| compound | symmetry | case | functional | remark | result |
|---|---|---|---|---|---|
| Zr2Pb | P63/mmc | interstitial O | r2SCAN | in a cell of 18 atoms | interstitial oxygen binding energy 4.51 eV; ΔV_rel(O_i) 22.4 Å^3 |
| orthorhombic BaGeN8Si5 | Pmn2_1 | B replacing Si | derived from HSE06, and from the study of a defect (r2SCAN, against HSE06's band edges) | - | depth of the dopant acceptor level from the nearest band edge 1.63 eV |
| Hf3TaWSi3N | P-6c2 | - | r2SCAN | - | K_0 213 GPa |
| tetragonal MnSi4Ta | P4/mmm | - | r2SCAN | - | crystallographic density D_x 7.32 g/cc; decomposition energy ΔE_d (compound minus competing phases) 91 meV atom⁻¹; E_coh per atom 5.23 eV per atom; total DOS at the Fermi energy 0.27 per eV per atom |